First-principles data

Y4C5 (Pbam), (110) surface by r2SCAN → surface energy σ 1.15 J/m2
SrRhBi2 (Cmcm), (010) surface by r2SCAN+rVV10 → surface energy σ 0.64 J/m2